DFT results

Task: estimate the PBE result for YSc2In2N5 in Imm2 (+1% uniaxial strain along [100]).
Answer: energy relative to the unstrained cell 1.159 meV/atom and uniaxial stress, positive in tension 2.877 GPa

Q: What does PET-OMAD-S (machine-learned potential) give for HfZr2TiO8 in Pm (+1.2% shear strain between [010] and [100])?
A: The energy relative to the unstrained cell is 0.208 meV/atom and the shear stress is 0.640 GPa.